VSi2 (P6222) (stoichiometric crystal) was studied in r²SCAN + transition-state theory with r²SCAN vibrations (remark: this method missed its lab check on diffusion in compounds; leaves out a mechanism that could be faster; a lower path may exist), where its activation energy for net-transport (non-tracer) diffusion of Si along the c axis at 300 °C equals 2.97 eV, its log10 of the mass-transport (non-tracer) diffusion coefficient of Si along the c axis in cm²/s at 100 °C equals -41.3, its log10 of the mass-transport (non-tracer) diffusion coefficient of Si along the c axis in cm²/s at 300 °C equals -27.2, its log10 of the mass-transport (non-tracer) diffusion coefficient of Si along the c axis in cm²/s at 400 °C equals -23.4, its frequency factor D0 for net transport of silicon along c, as distinct from tracer diffusion equals 0.08 cm²/s and its c-axis diffusion activation volume of Si for net transport, not tracer diffusion equals 1.08 atomic volumes.